Computed values

- NbRh₄Al₅(110) surface in #123, 8.3-Å-thick slab: hybrid DFT (HSE06) work function 4.59 eV
- OsOCl₂ in #71, isolated sheet, thickness 1 layer: rev-vdW-DF2 cleaving energy 0.29 J/m^2
- ZrTiO₄ in #13: LAK (remark: doubtful: it includes the strain energy of another functional's geometry) ΔH_f -3.59 eV/atom; vs measured: ZrTiO4 (Pbcn): formation enthalpy = -2024.1 kJ/mol (298 K)
- FeCoAs in #189, ruthenium-for-iron substitution, 1 out of 9: DFT-PBEsol a 5.885 Å, unit cell dimension c 3.570 Å, average nearest-neighbor distance at the 11-coordinate dopant site 2.649 Å, relative change in mean atomic volume 1.043 %
- Sr₂SiO₄ in #11: hybrid DFT (HSE06) calculated bandgap 6.15 eV
- InGa₃AlSb₅(010) surface in #8, 4.4-Å-thick slab: DFT-PBEsol valence band maximum below the vacuum level 4.89 eV
- AlSiP₃(001) surface in #62, 12.1-Å-thick slab: r2SCAN+D3(BJ) valence band maximum below the vacuum level 5.33 eV
- Sr₂ScPd₇P₃ in #119, barium-for-strontium substitution, 1 out of 4: hybrid DFT (HSE06) substitution energy 0.46 eV